Computed values

Calculations on Na2ThCl6 (space group P-31m) with r2SCAN+rVV10 yield a formation energy of -2.37 eV per atom.

Calculations on Ba₄Sb₄I₃ (space group No. 139) with optB86b-vdW yield a formation energy of -1.23 eV per atom.

With r2SCAN, we obtain for MgZn₁₂ (space group No. 12) a formation energy of 0.01 eV per atom.

With r2SCAN+rVV10, we obtain for delta-aluminum oxide hydroxide (space group No. 31) a formation energy of -2.52 eV per atom. Experimentally, AlO(OH) (boehmite, Cmcm) has a formation enthalpy of -1000 kJ/mol (298 K).